compound  symmetry  functional  mean Bi–neighbor distance (3 nearest neighbors) [Å]  mean Sb–neighbor distance (3 nearest neighbors) [Å]
Bi5Sb3Te3Se3  Cm, No. 8  DFT (PBE)  3.038  2.947